DFT results

The (110) surface of TaW4 [I4/mmm] was studied in r²SCAN, where its E_surf equals 3.42 J/m2.